Compound, Space group, Method, Result
cubic Tl2SnBr6, Fm-3m, HSEsol, calculated minimum direct band gap 2.14 eV; calculated electronic band gap E_g with SOC included 2.03 eV; mass per unit volume 5.95 g/cm3; ΔE vs. competing phases 10 meV per atom
hexagonal RbNiI3, P6_3/mmc, r²SCAN+rVV10, largest atomic magnetic moment 1.34 μB; magnetisation μ_0M 0.00 T; energy of the lowest non-ferromagnetic order relative to the ferromagnetic state -152 meV per magnetic atom
hexagonal YRh3Ga2, P6/mmm, r2SCAN, volume 16.8 Å³ per atom
ErZnAsO, P4/nmm, r2SCAN, ΔH_f -2.06 eV/atom